DFT results

Within GGA-PBEsol, VZn₃ (space group Pm3̄m) is found to have an average DOS within approximately ±0.2 eV of the Fermi level of 0.477 states/eV per atom, a mean Fermi velocity ⟨v_F⟩ of 3.730 10⁵ m/s, a Voigt–Reuss–Hill shear modulus of 75.20 GPa, a Young's modulus E in the Hill approximation of 190.2 GPa, an elastic tensor component C11 of 201.3 GPa and an elastic tensor component C12 of 101.4 GPa. Ti₂W (space group I4/mmm) (biaxially strained by +3% in the (001) plane) was studied in HSE, where its average DOS within approximately ±0.2 eV of the Fermi level equals 1.205 states/eV per atom, its mean Fermi velocity ⟨v_F⟩ equals 3.094 10⁵ m/s, its E(ε) − E(0) equals 12.51 meV per atom and its average in-plane stress (σ_xx + σ_yy)/2 (tensile > 0) equals 4.078 GPa.